amorphous Al2O3 with 7.2 OH per nm², reaction PH2(tBu) → PH(tBu)* + H* (PH2(tBu) = (tert-butyl)phosphine), 1.11 nm² cell, gas at 10 Pa by transition-state theory on optB88-vdW//r2SCAN+rVV10 (remark: r2SCAN+rVV10 missed its lab check on sticking probabilities; one patch of a glass that a learned potential made; the slab has a lower form; with estimated vibrations) => log10 of the rate constant from the adsorbed state in s⁻¹ at 250 °C -9.9
bare Ru(0001), reaction [C5H14NSi]* + Ru(EtCp)(dmpd) → dmpd* + [C5H14NSi]Ru(EtCp)* (Ru(EtCp)(dmpd) = (2,4-dimethylpentadienyl)(ethylcyclopentadienyl)ruthenium) at a full inhibitor layer of (dimethylamino)trimethylsilane (bound by SiMe3(NMe2) → SiC5H14N* + ½ H2; 1.9 per nm²), 1.57 nm² cell, gas at 10 Pa by transition-state theory on rev-vdW-DF2//r2SCAN+rVV10 (remark: not checked against measurements; from a constrained structure, not a true saddle; with estimated vibrations) => log10 of the rate constant from the adsorbed state in s⁻¹ at 250 °C -30.0
amorphous SiO2 with 4.1 OH per nm², carrying the product of O-H* + Ru(C6H6)(chd) → O-Ru(C6H6)(chd·H)*, reaction Ru(C6H6)(chd·H)* + H2 → RuH(C6H6)* + chd·H2, 1.45 nm² cell, gas at 10 Pa by transition-state theory on HSE06-D3(BJ)//r2SCAN+rVV10 (remark: not checked against measurements; a lower path may exist; one patch of a glass that a learned potential made; the precursor's own reaction is doubtful; the reference surface relaxed to a lower form; the slab has a lower form) => log10 of the rate constant from the adsorbed state in s⁻¹ at 250 °C 1.7
amorphous Si$_{3}$N$_{4}$ surface with 4.3 NH$_{2}$ nm⁻² and 4.3 NH nm⁻², reaction [CHO2]* + MoCl5 → Cl* + [CHO2]MoCl4 at a full inhibitor layer of HCOOH (bound by HCOOH + NH2* → CHO2* + NH3; 4.3 per nm²), 1.16 nm² cell, gas at 10 Pa by transition-state theory on HSE06-D3(BJ)//r2SCAN+rVV10 (remark: not checked against measurements; its edge-sharing tetrahedra may be unusually reactive; one patch of a glass that a learned potential made; the slab has a lower form; with estimated vibrations) => log10 of the rate constant from the adsorbed state in s⁻¹ at 400 °C -4.4
a-HfO$_{2}$ with a surface OH coverage of 6.7 per nm², reaction [C4H9S]* + HfCp2Cl2 → Cl* + [C4H9S]Hf(C5H5)2Cl (HfCp2Cl2 = dichlorobis(cyclopentadienyl)hafnium) at a full inhibitor layer of butanethiol (bound by BuSH + OH* → C4H9S* + H2O; 3.3 per nm²), less one molecule per cell,, 1.19 nm² cell, gas at 10 Pa by transition-state theory on rev-vdW-DF2//r2SCAN+rVV10 (remark: not checked against measurements; from a constrained structure, not a true saddle; one patch of a glass that a learned potential made; the constraint may raise the top; the products lie above the transition state; with estimated vibrations) => log10 of the rate constant from the adsorbed state in s⁻¹ at 250 °C 3.6